cubic intermetallic La₃CoSn in Pm3̄m | HISS+SOC | DOS within ~0.2 eV of E_F 0.573 states/eV per atom | Hill-averaged shear modulus G_H 27.42 GPa | modulus of elasticity (Hill average) 70.27 GPa | elastic stiffness constant C11 76.53 GPa | elastic stiffness constant C12 42.07 GPa | elastic stiffness constant C44 37.43 GPa
orthorhombic ordered Nb₃Mo₀.₅W₁.₅ in Amm2 | rev-vdW-DF2 | DOS within ~0.2 eV of E_F 0.778 states/eV per atom
hexagonal intermetallic TiRhSn in P6₃/mmc | r²SCAN | DOS within ~0.2 eV of E_F 0.648 states/eV per atom | isotropically averaged Drude plasma energy 5.171 eV | intraband plasma frequency ω_p (E ∥ ab) 3.579 eV | bare c-axis plasma frequency ω_p,c 7.390 eV | mean ρ_0 × λ over crystal directions 9.963 10⁻¹⁶ Ω m² | basal-plane resistivity scaling figure of merit (ρ_0λ) 19.98 10⁻¹⁶ Ω m²
rhombohedral gold nickel sulfide AuNiS₂ in R3̄m | GGA-PBEsol | DOS within ~0.2 eV of E_F 0.629 states/eV per atom | mean Fermi velocity ⟨v_F⟩ 3.766 10⁵ m/s | Hill-averaged shear modulus G_H 32.71 GPa | modulus of elasticity (Hill average) 89.17 GPa | elastic stiffness constant C11 131.6 GPa | elastic stiffness constant C12 60.26 GPa